Simulation summary

PET-OMat-S (machine-learned potential) run on tetragonal MgPd4Pt4 (I4/mmm) (remark: without LO-TO splitting) finished: highest zone-center phonon frequency = 277 cm-1
DFT (PBEsol) run on monoclinic sodium bismuth titanate (NaBiTi2O6) (C2/c) (remark: without LO-TO splitting) finished: highest zone-center phonon frequency = 859 cm-1
MACE-MPA-0 (machine-learned potential) run on HfAg5 (P4/mmm) (remark: without LO-TO splitting) finished: highest zone-center phonon frequency = 146 cm-1
DFT (PBEsol) run on monoclinic HfV6Mn2 (C2/m) (remark: without LO-TO splitting) finished: highest zone-center phonon frequency = 309 cm-1
MACE-MPA-0 (machine-learned potential) run on orthorhombic ordered AuTe0.5S0.5 (Cmc2_1) (remark: without LO-TO splitting) finished: highest zone-center phonon frequency = 261 cm-1
HSE06 hybrid DFT run on tetragonal RuNiAl2 (P4/mmm) (remark: without LO-TO splitting) finished: highest zone-center phonon frequency = 411 cm-1
r2SCAN+rVV10 run on rhombohedral PSb2Te4 (R-3m) (remark: without LO-TO splitting) finished: highest zone-center phonon frequency = 196 cm-1
DFT (PBEsol) run on CrTi3C2N2 (P3m1) (remark: without LO-TO splitting) finished: highest zone-center phonon frequency = 716 cm-1
PET-MAD-S 1.6 (machine-learned potential) run on orthorhombic InWN3 (Pmc2_1) (remark: without LO-TO splitting) finished: highest zone-center phonon frequency = 924 cm-1
MACE-MPA-0 (machine-learned potential) run on tetragonal Ni3Fe4 (I4/mmm) (remark: without LO-TO splitting) finished: highest zone-center phonon frequency = 241 cm-1
DFT (PBEsol) run on orthorhombic Sr2Ga2Bi (Cmmm) (remark: without LO-TO splitting) finished: highest zone-center phonon frequency = 232 cm-1
rVV10 run on tetragonal sulfur (S) (I4/mmm), at 1 GPa (remark: without LO-TO splitting) finished: highest zone-center phonon frequency = 702 cm-1; vs experimental value: S (orthorhombic (rhombic), Fddd) at ambient pressure: highest zone-centre phonon = 477 cm⁻¹ (100 K, Raman-active Ag internal mode, Raman scattering)
SevenNet-0+D3(BJ) (machine-learned potential) run on MgHg2Zn2Te5 (Imm2) (remark: without LO-TO splitting) finished: highest zone-center phonon frequency = 274 cm-1
DFT (PBEsol) run on TaMo2N3 (R32) (remark: without LO-TO splitting) finished: highest zone-center phonon frequency = 561 cm-1
PET-OMat-S (machine-learned potential) run on Co2TiSi2 (I4/mmm) (remark: without LO-TO splitting) finished: highest zone-center phonon frequency = 528 cm-1
MACE-MPA-0 (machine-learned potential) run on CoCu6 (Fmmm) (remark: without LO-TO splitting) finished: highest zone-center phonon frequency = 239 cm-1